Calculated properties

BeCdSn2As4 (beryllium cadmium tin arsenide) (No. 82), substitutional Si on the Sn site (site 2 of 2), substitution level 1/8
functional: DFT-r2SCAN
ΔE_sub: 0.0 eV

Cs2PbCrCl6 (I4/m), Au substituting for Pb, 1 in 4
functional: MACE-MPA-0 (machine-learned potential)
ΔE_sub: 1.8 eV

CaRhSi (calcium rhodium silicide) (No. 129), substitutional As on the Si site, substitution level 1/8
functional: DFT (LDA)
remark: doubtful: it includes the strain energy of another functional's geometry
ΔE_sub: 0.0 eV

Sr-Rh-Ag compound Sr5RhAg2 (No. 2), substitutional Pt on the Rh site, substitution level 1/4
functional: DFT-r2SCAN
ΔE_sub: -1.6 eV

ordered InP0.4As0.2Sb0.4 (No. 119), substitutional Sn on the In site (next to 2 P and 2 Sb), substitution level 1/25
functional: DFT-HSE06
remark: doubtful
ΔE_sub: 1.2 eV

Sc2SbSe (Pnma), Sn substituting for Sb, 1 in 8
functional: r2SCAN+SOC
remark: doubtful: it includes the strain energy of another functional's geometry
ΔE_sub: 0.8 eV

Hf4AuGaN2 (hafnium gold gallium nitride) (No. 187), substitutional Al on the Ga site, substitution level 1/4
functional: DFT-HSE06
ΔE_sub: 0.2 eV

Sn2Sb2Te5 (No. 164), substitutional Bi on the Sb site, substitution level 1/8
functional: rev-vdW-DF2
ΔE_sub: -0.3 eV

A15 V3Sb, substitutional Bi on the Sb site, substitution level 1/8
functional: DFT-HSE06
ΔE_sub: 1.5 eV

LiH2OCl (Pmma), F substituting for O, 1 in 8
functional: DFT-HSE06
remark: doubtful: it includes the strain energy of another functional's geometry
ΔE_sub: 4.7 eV

La3Ni2O6 (lanthanum nickel oxide) (No. 139), substitutional S on the O site (4-fold site), substitution level 1/18
functional: DFT-PBEsol
remark: doubtful
ΔE_sub: 4.8 eV

stannite Cu2CoGeS4, substitutional Ga on the Ge site, substitution level 1/4
functional: DFT-r2SCAN
remark: not the ground state
ΔE_sub: -1.0 eV

Ga7AlSb8 (Cm), Sn substituting for Ga (site 5 of 7), 1 in 21
functional: PBEsol+D3
remark: doubtful: it includes the strain energy of another functional's geometry
ΔE_sub: 0.8 eV

Cd5SeTe4 (I-4m2), As substituting for Te (site 2 of 2), 1 in 12
functional: WC
remark: doubtful: it includes the strain energy of another functional's geometry
ΔE_sub: 1.4 eV

Y5As3 (yttrium arsenide) (No. 162), substitutional Si on the As site, substitution level 1/18
functional: AM05
remark: doubtful: it includes the strain energy of another functional's geometry
ΔE_sub: 1.1 eV

Ir3NiSi2 (iridium nickel silicide) (No. 115), substitutional As on the Si site, substitution level 1/8
functional: PET-OMat-S (machine-learned potential)
ΔE_sub: 1.2 eV

ordered BaIn2.5Ga1.5 (No. 21), substitutional Cd on the In site (site 2 of 4), substitution level 1/15
functional: DFT-HSE06
ΔE_sub: 0.0 eV

SnSiGe2 (P3m1), Sb substituting for Sn (site 1 of 4), 1 in 12
functional: DFT-PBEsol
ΔE_sub: 0.6 eV

Y-Ni-Sn compound Y12Ni6Sn (No. 204), substitutional Pd on the Ni site, substitution level 1/12
functional: SevenNet-0 (machine-learned potential)
ΔE_sub: -0.8 eV

MnCN2 (No. 166), substitutional P on the N site, substitution level 1/16
functional: OFR2
remark: doubtful: it includes the strain energy of another functional's geometry
ΔE_sub: 2.1 eV

La3Au3Sb4 (lanthanum gold antimonide) (No. 220), substitutional Bi on the Sb site, substitution level 1/16
functional: DFT-r2SCAN
ΔE_sub: 0.4 eV

Nb2GaC (R-3m), Cd substituting for Ga, 1 in 7
functional: PET-MAD-S 1.6 (machine-learned potential)
ΔE_sub: 0.9 eV

ordered Ta0.25Nb0.75P (No. 8), substitutional W on the Ta site (site 2 of 2), substitution level 1/4
functional: DFT-r2SCAN
ΔE_sub: 1.2 eV

trirutile-type MgTa2O6, substitutional Zr on the Ta site, substitution level 1/8
functional: DFT-HSE06
remark: doubtful: it includes the strain energy of another functional's geometry
ΔE_sub: 1.8 eV